ordered In0.875Al0.125P (#38) was studied in vdW-DF3-opt1 (remark: doubtful: it includes the strain energy of another functional's geometry), where its energy of formation equals -0.25 eV/atom.
MgHf4InC2 (#187) was studied in DFT (r2SCAN), where its density of states within about 0.2 eV of the Fermi level equals 0.434 states/eV per atom.
Within DFT-PBEsol, V2Nb2O7 (C2/m) (on the lattice of V2Ti2O7) is found to have a net moment of 0.36 μB/atom.
FeRh2In (#123) was studied in WC, where its orbital moment of the most magnetic element equals 0.063 μB.
Ca2C (#225) was studied in M05-2X, where its calculated band gap equals 3.16 eV.
Within vdW-DF-cx, TlNa2Bi (#59) is found to have a volume of 28.5 Å³/atom.
Within PET-OMat-S (machine-learned potential), Ta4Pd (#87) (external pressure of 2.5 GPa) is found to have a volume of 17.5 Å³/atom.
Within LAK, HfGeO4 (#65) is found to have a hole mass (harmonic mean over directions) of 1.718 m_e and a median energy of the optical transitions of 10.24 eV.
Within PET-OMat-S (machine-learned potential), Nb2MoGe2Si4 (#5) (external pressure of 6 GPa) is found to have a volume of 14.5 Å³/atom.
Mn2Ru5RhGa4 (#8) (+2% (010) biaxial strain) was studied in DFT-PBEsol (remark: not the ground state), where its volume equals 13.4 Å³/atom.
MgAgZn2Se4 (#40) was studied in DFT (r2SCAN), where its density of states within about 0.4 eV of the Fermi level equals 0.390 states/eV per atom, its shear modulus (Hill average) equals 14.56 GPa, its Young's modulus (Hill average) equals 40.27 GPa, its Poisson's ratio (Hill average) equals 0.383, its longitudinal speed of sound in a polycrystal equals 3.946 km/s and its transverse speed of sound in a polycrystal equals 1.721 km/s.
Bi3SbTe6 (#166) (ordered R-3m structure with 0% unlike-atom pairs) was studied in MS-B86bl (remark: doubtful: it includes the strain energy of another functional's geometry), where its energy relative to the R3m order equals -0.479 meV/atom.
Within rev-vdW-DF2, Ta3WSeTe7 (#160) is found to have a density of states within about 0.4 eV of the Fermi level of 0.598 states/eV per atom.
Mn2CoSi (#139) was studied in DFT (r2SCAN) (remark: doubtful), where its volume equals 11.4 Å³/atom.
AlB2 (P6/mmm) (-1% uniaxial strain along [1-100]) was studied in PET-OMat-S (machine-learned potential), where its energy relative to the unstrained cell equals 1.393 meV/atom and its uniaxial stress, positive in tension equals -5.295 GPa.
Within DFT-PBEsol, LuZn4 (#139) is found to have a lowest optical phonon at the zone centre (negative if imaginary) of 47.04 cm⁻¹.